Calculated properties

Stillinger-Weber (force field) gives Cd2Hg2ZnS5 [I-4m2, No. 119] (under biaxial strain of -1.5% in the (001) plane) a lowest Γ-point phonon frequency excluding acoustic modes (imaginary reported as negative) of 42.45 cm⁻¹.
PET-OMAD-S+D3(BJ) (machine-learned potential) predicts that ScAlWO6 [P312] has an average volume per atom of 10.5 A^3/atom.
r²SCAN+SOC predicts that Na2TlPS4 [I-42m] (remark: doubtful) has a conduction-band effective mass of 0.73 m0.
DFT-PBEsol predicts that Mg2Hg3Te5 [I-4m2, No. 119] (remark: doubtful: the gap is so narrow that the bands may be inverted) has a conduction-band effective mass of 0.04 m0.
DFT-PBEsol gives scandium orthoarsenate [I41/a, No. 88] an average volume per atom of 10.3 A^3/atom.
AM05 predicts that ZrTi2TaGe2 [P4mm, No. 99] has an enthalpy of formation of -0.65 eV atom⁻¹.
DFT (r2SCAN) gives TlNbO4 [P2/c, No. 13] a lowest Γ-point phonon frequency excluding acoustic modes (imaginary reported as negative) of 84.13 cm⁻¹.
DFT (r2SCAN) gives Pb2HgSn3Se6 [C2/m] (-1% uniaxial strain along [010]) an a-axis length of 18.55 angstrom, a b of 4.290 angstrom, a c-axis lattice parameter of 8.781 angstrom, a mass per unit volume of 7.129 g/cm3, an average distance from each atom to its closest neighbor of 2.809 angstrom and a distance from tin to the closest atom in its first coordination shell of 2.716 angstrom.